formula; symmetry; case; method; remark; result; observed
C₆H₃I₂NO₃; P1̄, no. 2; -; rSCAN; doubtful: it includes the strain energy of another functional's geometry; E_f -0.2 eV/atom; -
FeSn; P6/mmm, no. 191; using the FeGe cell parameters; MS2; -; "DOS within ~0.2 eV of EF 0.496 states/eV per atom; DOS spin polarization near EF -44.13 %; maximum local spin moment 1.292 μ_B"; unstrained FeSn (hexagonal, P6/mmm): ordered moment 1.5 μB (for Fe, neutron diffraction)
B2 TiRu; Pm3̄m, no. 221; [111] axis strained by -1.5%, remaining dimensions unchanged; SevenNet-l3i5 (machine-learned potential); -; "energy relative to the unstrained structure 3.363 meV per atom; uniaxial stress (+ tensile, − compressive) -4.963 GPa"; -
CaZn₂As₂; P4/nmm, no. 129; -; GGA-PBEsol; doubtful: two programs disagree under PBEsol; n at 193 nm 1.214; -
La3Cu; Pnma; -; r²SCAN; -; V/N 31 Å^3/atom; -
CsRbBrI; P4/mmm; -1% uniaxial strain along [100]; optB88-vdW; -; V/N 50 Å^3/atom; -
Ir₃Au₂; R3̄m, no. 166; -; PET-OMat-S (machine-learned potential); -; E_f 0.3 eV/atom; -
BaAgAl₆; P4/mmm, no. 123; -; SOGGA; -; DOS within ~0.2 eV of EF 0.286 states/eV per atom; -